First-principles data

At the harmonic transition-state theory on RPBE//rev-vdW-DF2 level, NH3* dissociation to NH2* + H* on F/Mo(321) with 10.8 F atoms/nm² (1.11 nm² of surface per periodic cell) (remark: any barrier to entering the layer is left out) shows a log10 of the reaction probability per collision from the gas (300 °C, if the layer doesn't block it) of -11.8.
According to harmonic transition-state theory on RPBE//rev-vdW-DF2, the reaction Ru(tmm)(CO)3* → Ru(tmm)(CO)2* + CO* on Ru(10-15) precovered with 2.4 tmm per nm² (1.69 nm² cell, tmm: trimethylenemethane) (remark: may be too fast, as any rise to the separated fragments isn't counted) has a log10 of the reaction probability per collision from the gas (300 °C, if the layer doesn't block it) of -15.9.
At the harmonic transition-state theory on RPBE//rev-vdW-DF2 level, HCHO* → HCO* + H* on Rh(111) precovered with 9.9 CO/nm² (1.01 nm² of surface per periodic cell) (remark: the barrier may be too high, as the path starts above the reactants' lowest state; any barrier to entering the layer is left out) shows a log10 of the reaction probability per collision from the gas (300 °C, if the layer doesn't block it) of -12.9.